detailed balance with unit sticking on r2SCAN+rVV10//rev-vdW-DF2 run on SiO/Al3Sc(111) with mixed Al/Sc termination (remark: the same calculation in rev-vdW-DF2 missed its lab check on binding energies) finished: base-10 logarithm of the desorption rate constant in s⁻¹ at 200 °C = -14.8, base-10 logarithm of the desorption rate constant in s⁻¹ at 300 °C = -9.5, base-10 logarithm of the desorption rate constant in s⁻¹ at 400 °C = -5.7
detailed balance with unit sticking on r2SCAN+rVV10//rev-vdW-DF2 run on MoI3 adsorbed on Si-terminated hexagonal MoSi2(10-11) (remark: the same calculation in rev-vdW-DF2 missed its lab check on binding energies; the surface itself rearranges; some starts fell apart, so it may be short-lived) finished: base-10 logarithm of the desorption rate constant in s⁻¹ at 200 °C = -27.1, base-10 logarithm of the desorption rate constant in s⁻¹ at 300 °C = -19.1, base-10 logarithm of the desorption rate constant in s⁻¹ at 400 °C = -13.5
detailed balance with unit sticking on optB88-vdW//rev-vdW-DF2 run on Ru(dmpd)2 adsorbed on Ru(0001), dmpd: 2,4-dimethylpentadienyl (remark: the same calculation in rev-vdW-DF2 missed its lab check on binding energies) finished: base-10 logarithm of the desorption rate constant in s⁻¹ at 200 °C = 5.8, base-10 logarithm of the desorption rate constant in s⁻¹ at 300 °C = 7.9, base-10 logarithm of the desorption rate constant in s⁻¹ at 400 °C = 9.3
detailed balance with unit sticking on r2SCAN+rVV10//rev-vdW-DF2 run on ZnF2_ads on molybdenum (110) (remark: the same calculation in rev-vdW-DF2 missed its lab check on binding energies; an adsorbate has partly split; some starts fell apart, so it may be short-lived) finished: base-10 logarithm of the desorption rate constant in s⁻¹ at 200 °C = -16.2, base-10 logarithm of the desorption rate constant in s⁻¹ at 300 °C = -10.7, base-10 logarithm of the desorption rate constant in s⁻¹ at 400 °C = -6.9